Calculated properties

Calculations on cubic RbLiSO4 in F-43m with vdW-DF2 yield a lowest optical phonon frequency at Γ (imaginary shown as negative) of -90.76 cm^-1.
Calculations on rhombohedral Ba2NiHg in R3m with PBEsol yield a bulk modulus K of 18 GPa.